Computed values

At the PBEsol0 level, O substituting for F in double perovskite Cs2AgInF6 (Fm-3m) (16.7% O) shows a theoretical gap between filled and empty levels of 1.579 eV, a net spin moment of the cell of 0.999 μB and a largest spin moment on one atom of 0.487 μB.
At the PET-OMat-S (machine-learned potential) level, a (11-20) slab of ordered ZnS0.5Se0.5 (P3m1) (5.8 Å thick film) shows a surface energy of 0.32 J/m2.
At the PBEsol level, Ga_{Zn} in ordered Mg0.5Zn0.5Se (P3m1) (1 of 9 replaced) shows a lattice constant a of 4.112 Å, a lattice constant c of 6.705 Å, a mean distance from the doped site to its 4 nearest neighbours of 2.576 Å and a change in volume per atom of 1.220 %.
At the LDA level, neutral O_{i} in rhombohedral graphite (C) (32-atom simulation cell, with respect to the elemental phases) (remark: doubtful: it includes the strain energy of another functional's geometry) shows a formation energy of 1.93 eV.